Computed values

[rev-vdW-DF2] WNb3S4Se2Te2 (space group P3m1): formation enthalpy = -0.80 eV/atom
[r²SCAN] RuTaTi2 (space group Ama2, orthorhombic): formation enthalpy = -0.29 eV/atom
[PBEsol] Cu4PdSr (space group P-6m2, hexagonal): formation enthalpy = -0.18 eV/atom
[PET-OMat-S (machine-learned potential)] Al2CNTi4 (space group P-31m, trigonal): formation enthalpy = -0.98 eV/atom
[PBEsol] TaNb2MoC4 (space group P-1), P-1 order: formation enthalpy = -0.48 eV/atom
[r²SCAN] Mg5ScTi4 (space group P4/mmm, tetragonal) (remark: doubtful: it includes the strain energy of another functional's geometry): formation enthalpy = 0.14 eV/atom
[HSE06] FeIr4Mg3 (space group P4/mmm, tetragonal): formation enthalpy = -0.38 eV/atom
[PET-OMat-S+D3(BJ) (machine-learned potential)] C4H10S (space group P1, triclinic) (remark: doubtful: it relaxed to a cell whose proportions differ from the given one's by over 8%): formation enthalpy = -0.22 eV/atom